DFT results

Formula; Case; Method; Remark; Quadrupole coupling C_Q of ⁶⁷Zn [MHz]; Field-gradient asymmetry η
low-density amorphous structure of InGaZnO4 at 5.24 grams per cubic centimetre; "Zn atom (bonded to 4 O; 3.16 Å from the defect) at an O vacancy holding one H (charge -1; as H on metal; the missing O was bonded to 1 In, 1 Ga and 1 Zn; nearest metals Ga at 1.8 Å, Zn at 2.1 Å, In at 2.3 Å, Zn at 2.9 Å and Zn at 3.2 Å)"; r²SCAN; "such values missed their lab check; a learned potential made the glass; it may ionize in a larger cell; metals trap two of the electrons, and in HSE06 such forms are almost never as stable as charge +1"; 20.2; 0.36